Task: estimate the RPBE on r2SCAN+rVV10 geometries result for single Sn atom on unsupported 1H-phase MoSe2 monolayer with one Mo atom removed (remark: not checked against measurements; a trap on the path costs more to leave; leaving the opening costs more).
Answer: penetration barrier through the sheet from the landing site 0.63 eV